Calculated properties

With r2SCAN, we obtain for the (010) surface of wolframite InTaO4 (P2/c) (ending in 2 O over In, from the bulk band edges) an ionisation energy of 7.25 eV.